DFT results

We ran transition-state theory on optB88-vdW//r2SCAN+rVV10 on the reaction [C5H13O2Si]* + MoCl5 → Cl* + [C5H13O2Si]MoCl4* at a full inhibitor layer of trimethoxy(propyl)silane (bound by Si(nPr)(OMe)3 + H* → SiC5H13O2* + CH4O; 2.5 per nm²) on amorphous HfO₂ surface bearing 6.7 OH groups per nm² (1.19 nm² supercell, gas pressure 10 Pa) (remark: not checked against measurements; an unconfirmed saddle; its electronic state is in doubt; one patch of a glass that a learned potential made; the product can fall back, so it assumes a further step that takes 1 s; with estimated vibrations) and found that its log10 of the net rate per site in s⁻¹ at 250 °C, ignoring competing reactions is -18.5, its log10 of the net rate per site in s⁻¹ at 400 °C, ignoring competing reactions is -17.4 and its log10 of the net rate per site in s⁻¹ at 550 °C, ignoring competing reactions is -16.7.